First-principles data

* CdPd3S4 (P42/m): HSE06 hybrid DFT theoretical energy gap 0.43 eV